Simulation summary

Calculations on a nickel interstitial defect in rutile magnesium fluoride (P42/mnm) with DFT-r2SCAN yield a distance from the Ni atom to its nearest neighbour, F (charge -1) of 2.15 Å and a distance from the Ni atom to its nearest neighbour, F (charge -2) of 2.09 Å.